First-principles data

Task: estimate the DFT (PBEsol) result for Ba<sub>3</sub>Er<sub>2</sub>O<sub>6</sub> (R-3c).
Answer: non-f band gap (PBEsol, valence from the Hubbard-I limit) 3.4 eV

Task: estimate the DFT (PBEsol) result for EuTeS<sub>3</sub> (R3c).
Answer: non-f band gap (PBEsol, valence from the Hubbard-I limit) 1.3 eV

Q: What does DFT (PBEsol) give for SmAg2Ge2 (I4/mmm)?
A: The non-f band gap (PBEsol, valence from the Hubbard-I limit) is 0.0 eV.

Task: estimate the DFT (PBEsol) result for Sm<sub>5</sub>CuPb<sub>3</sub> (P6<sub>3</sub>/mcm).
Answer: non-f band gap (PBEsol, valence from the Hubbard-I limit) 0.0 eV

Q: What does DFT (PBEsol) give for UNI (P4/nmm)?
A: The non-f band gap (PBEsol, valence from the Hubbard-I limit) is 2.4 eV.

Task: estimate the DFT (PBEsol) result for EuSiF<sub>6</sub> (R-3m).
Answer: non-f band gap (PBEsol, valence from the Hubbard-I limit) 7.4 eV

Task: estimate the DFT (PBEsol) result for Ra<sub>3</sub>Pr<sub>4</sub>O<sub>9</sub> (R3).
Answer: non-f band gap (PBEsol, valence from the Hubbard-I limit) 2.8 eV

Task: estimate the DFT (PBEsol) result for Na<sub>2</sub>Eu<sub>2</sub>ZnO<sub>5</sub> (P3m1).
Answer: non-f band gap (PBEsol, valence from the Hubbard-I limit) 2.2 eV